Computed values

At the r²SCAN level, an O atom (bonded to 2 In and 2 Zn; 2.95 Å from the defect) at interstitial H (charge +1; as a hydroxyl; nearest metals Zn at 2.4 Å, Zn at 2.4 Å, In at 2.6 Å, Zn at 2.7 Å and In at 2.9 Å) in amorphous InGaZnO4 (cooled at 3 K/ps) (remark: not checked against measurements; a learned potential made the glass; without the cell's charged background, about 0.2 eV higher per unit of positive charge; with the core hole its sign may differ) shows an O 1s XPS binding energy shift (initial-state approximation) referenced to the mean of all O sites in the defect-free film of -0.09 eV and an initial-state O 1s core-level shift (CLS) from the same atom's binding energy in the pristine structure of -0.01 eV.